| formula | case | functional | remark | result |
|---|---|---|---|---|
| α-PdCl2 (110) | top Pd atom (originally bonded to 4 Cl) carrying 2 CF3COO (the surface has 2 Cl fewer), surface unit cell of 1.55 nm² | r2SCAN+rVV10 | - | atomic charge of Pd from Bader analysis 0.86 e; Σq_Bader over the ligands -1.12 e; Δz of the Pd atom (positive outward) 0.93 angstrom; shortest Pd–surface bond length 2.29 angstrom; number of surface bonds retained by the Pd atom 2 |
| zincblende BN | Pd_B defect | r2SCAN | this charge state isn't settled | Q_Bader(Pd), q = +1 0.93 e |